Simulation summary

According to r2SCAN, a neutral C interstitial in BaEuSi4 in P-3m1 (24-atom cell) has a density of states within about 0.4 eV of the Fermi level of 0.597 states/eV per atom, a spin polarisation near the Fermi level of 39.76 %, a net spin moment of the cell of 27.31 μB and a largest spin moment on one atom of 6.732 μB.